compound; space group; case; theory; remark; smallest-magnitude principal value of the ²⁷Al hyperfine tensor [MHz]; principal ²⁷Al hyperfine coupling of second-largest magnitude [MHz]; largest-magnitude principal value of the ²⁷Al hyperfine tensor [MHz]
wurtzite AlN; P63mc; complex of substitutional Y on the Al site and a missing N atom, charge +2, spin 1/2, about Cs symmetry, nucleus: Al with 4 N at 1.88 to 1.94 Å, 2.95 Å from the atom with the most spin, mean of 2 alike; HSE06 hybrid DFT; "rough, as it's sensitive to the k-mesh; the isotropic part lacks core polarization"; 11.6; 11.8; 13.5